## trigonal Ti2AgAl3 (P3m1, trigonal), neutral titanium on the silver site (Ti_Ag), 24-atom cell
r²SCAN results
mean outward shift of the defect site's first shell of neighbours: -0.007 Å
largest shift of a host atom: 0.081 Å

## tetragonal Ti3CuZn2 (P4/mmm, tetragonal), neutral interstitial hydrogen atom (H_i), 24-atom cell
optB88-vdW results
density of states within about 0.4 eV of the Fermi level: 1.067 states/eV per atom

## monoclinic La4AuBr5 (C2/m, monoclinic), (010) face, 6.1 Å film
GGA-PBEsol results
density of states within about 0.2 eV of the Fermi level: 0.833 states/eV per atom

## wolframite-type indium niobate, gallium replacing niobium (Ga_Nb), 1 in 4
GGA-PBEsol results
net spin moment of the cell: 2 μB
largest spin moment on one atom: 0.472 μB

## tetragonal Ca4BiTe2Br (I4/mmm, tetragonal), (100) face, 12.5 Å film
HSE06 results
mean distance to the nearest neighbour: 3.109 Å
distance between the film's outermost nuclei: 9.970 Å
shortest distance between two atoms: 3.052 Å

## trigonal Sc3HfC2Sb2 (P3m1, trigonal)
PET-OMat-S (machine-learned potential) results
bulk modulus: 107 GPa

## AgAlO2 (P63/mmc), S substituting for O, 1 in 16
r²SCAN results
substitution energy: 4.15 eV

## orthorhombic ordered W0.25Mo0.75S1.5Se0.5 (Imm2, orthorhombic), neutral interstitial hydrogen atom (H_i), 24-atom cell
r²SCAN+D3(BJ) results
largest shift of a host atom: 0.077 Å

## tetragonal TaRuCo2 (I4/mmm, tetragonal), (100) face, 3.7 Å film
GGA-PBEsol results
density of states within about 0.2 eV of the Fermi level: 1.467 states/eV per atom
spin polarisation near the Fermi level: -40.83 %
largest spin moment on one atom: 0.552 μB

## cubic MgGa3 (Pm-3m, cubic), (111) face, 9.5 Å film
r²SCAN results
work function: 3.92 eV

## BaSr2FeO5, (010) film, about 12 Å thick (on the ordered crystal's own axes), with Se for the outermost O
GGA-PBEsol results
largest spin moment on one atom: 3.243 μB

## HfFe5B2 (Immm), neutral B vacancy, 24-atom cell
HSE06 results
density of states within about 0.4 eV of the Fermi level: 0.336 states/eV per atom
spin polarisation near the Fermi level: -11.79 %
net spin moment of the cell: 35.84 μB
largest spin moment on one atom: 2.823 μB

## orthorhombic ordered Ga0.4Al0.6N (Imm2, orthorhombic), tin replacing aluminum (Sn_Al) (site 2 of 2), 1 in 15
LDA results
remark: doubtful: it includes the strain energy of another functional's geometry
substitution energy: 5.41 eV

## orthorhombic CsCeCuS3 (Cmcm, orthorhombic), rubidium replacing cesium (Rb_Cs), 16.7% Rb
PBE0 results
remark: doubtful: the k-points may have missed a band edge, or a crossing of bands
theoretical widest gap near the Fermi level: 2.787 eV
theoretical gap between filled and empty levels: 2.787 eV

## rhombohedral Na4CdAs2 (R-3m, rhombohedral), (11-20) face, 12.8 Å film
HSE06 results
electron affinity: 3.06 eV

## cubic ScZrPtPd (F-43m, cubic)
MS1 results
density of states within about 0.2 eV of the Fermi level: 0.772 states/eV per atom
mean Fermi velocity: 4.702 10⁵ m/s

## hexagonal perovskite barium nickelate, hafnium replacing nickel (Hf_Ni), 1 in 6
HSE06 results
theoretical widest gap near the Fermi level: 3.159 eV
theoretical gap between filled and empty levels: 3.159 eV

## tetragonal Ag2CuSbSe4 (I-42m, tetragonal), (100) face, 5.7 Å film
GGA-PBEsol results
surface energy: 0.46 J/m2

## Zn3S2Se (Cmc21), In substituting for Zn (site 3 of 3), 16.7% In
GGA-PBEsol results
lattice constant a: 3.900 Å
lattice constant b: 20.54 Å
lattice constant c: 6.500 Å
mean distance from the doped site to its 4 nearest neighbours: 2.643 Å
change in volume per atom: 7.278 %

## monoclinic Au4Cu2Li3 (C2/m, monoclinic)
r²SCAN results
density of states within about 0.4 eV of the Fermi level: 0.243 states/eV per atom
shear modulus (Hill average): 31.13 GPa
Young's modulus (Hill average): 83.99 GPa
Poisson's ratio (Hill average): 0.349
longitudinal speed of sound in a polycrystal: 3.383 km/s
transverse speed of sound in a polycrystal: 1.630 km/s

## YPtPdIn (F-43m), (110) surface, 7.1 Å film
GGA-PBEsol results
work function: 3.80 eV

## rhombohedral LiYPo2 (R-3m, rhombohedral)
PET-MAD-S 1.6 (machine-learned potential) results
shear modulus (Hill average): 16.53 GPa
Young's modulus (Hill average): 42.47 GPa
elastic constant C11: 70.51 GPa
elastic constant C12: 20.95 GPa
elastic constant C13: 17.09 GPa
elastic constant C33: 49.46 GPa

## tetragonal CrCu8 (I4/mmm, tetragonal), (110) face, 10.8 Å film
HSE06 results
remark: doubtful: the result may have an error that comes from the set-up or the analysis
largest spin moment on one atom: 3.770 μB

## monoclinic sodium hexafluoroferrate
r²SCAN results
lattice constant a: 5.452 Å
lattice constant b: 5.724 Å
lattice constant c: 9.543 Å